{"formula": "yttrium platinum borocarbide (YPt₂B₂C)", "sg": "I4/mmm", "xc": "r2SCAN with the coupling to phonons", "r2SCAN Sommerfeld coefficient [mJ/(mol K²)]": 12.82}
{"formula": "PdAu₃Be₄", "sg": "R3", "xc": "r2SCAN with the coupling to phonons", "r2SCAN Sommerfeld coefficient [mJ/(mol K²)]": 8.42}
{"formula": "Ti₃Nb₂CN₄", "sg": "R3̄m", "xc": "r2SCAN with the coupling to phonons", "r2SCAN Sommerfeld coefficient [mJ/(mol K²)]": 19.94}
{"formula": "Mo₅GeB₂", "sg": "I4/mcm", "xc": "r2SCAN with the coupling to phonons", "r2SCAN Sommerfeld coefficient [mJ/(mol K²)]": 19.87}